| formula | space group | case | functional | remark | result |
|---|---|---|---|---|---|
| C (carbon) | Fd-3m | substitutional Mg neighboring substitutional O (Mg_C–O_C), charge 0, spin 1, about Cs symmetry, nucleus: C with 3 C at 1.48 to 1.51 Å and 1 Mg at 1.83 Å, 3.23 Å from the atom with the most spin, mean of 2 alike | DD-PBE0 on HSE06 geometries | the ground state is unsure | isotropic ¹³C hyperfine coupling a 9.88 MHz; axial ¹³C hyperfine coupling b (A∥ = a + 2b) 7.55 MHz; net spin on the atom (in its Voronoi cell) 0.119 electrons |
| 4H-silicon carbide | P63mc | Au interstitial defect (Au_i), 4H polytype, charge +2, spin 1/2, about Cs symmetry, nucleus: C with 4 Si at 1.86 to 1.89 Å, 2.85 Å from the atom with the most spin, mean of 2 alike | r2SCAN on HSE06 geometries | in a test radical the isotropic part was over 25% off the all-electron value | isotropic ¹³C hyperfine coupling a 13.4 MHz; axial ¹³C hyperfine coupling b (A∥ = a + 2b) 5.22 MHz |